Calculated properties

PET-OMAD-S+D3(BJ) (machine-learned potential) run on Al4PAsSb2 (P3m1) finished: elastic stiffness coefficient c44 = 26.51 GPa, Poisson's ratio (Voigt–Reuss–Hill average) = 0.305, Vickers hardness (empirical model) = 4.363 GPa, polycrystalline longitudinal elastic wave velocity vl = 5.151 km/s, polycrystalline shear wave velocity = 2.726 km/s, Debye temperature ΘD from the average sound velocity = 312.7 K
GGA-PBEsol run on double perovskite IrSm2MgO6(0 1 0) slab, t_film = 8.4 Å finished: computed band-gap energy = 0.00 eV
GGA-PBEsol run on YNiAl5 (P4/mmm), Hf substituting for Y, 1 in 4 finished: near-Fermi-level density of states (DOS, window half-width ≈ 0.4 eV) = 0.331 states/eV per atom
r²SCAN run on GaCoIrSc (F-43m) finished: volume = 14.1 A^3/atom
r²SCAN+rVV10 run on RuCa3NaO6 (R-3c) (remark: not the ground state) finished: maximum atom-resolved spin moment = 1.745 Bohr magnetons
HSE run on CuYP(1 1 0) slab (I41md), t_film = 4.1 Å (remark: doubtful: it includes the strain energy of another functional's geometry) finished: surface energy σ = 1.35 J/m^2
r²SCAN run on Ga3AuTi4 (P4/mmm), In(Ga) defect (site 2 of 2), 1 out of 12 finished: substitution energy E_sub = 0.85 eV
GGA-PBEsol run on ZnCaSrAs2 (Cmc21), S(As) defect (6-fold site), 1 out of 12 (remark: doubtful) finished: substitution energy E_sub = -0.50 eV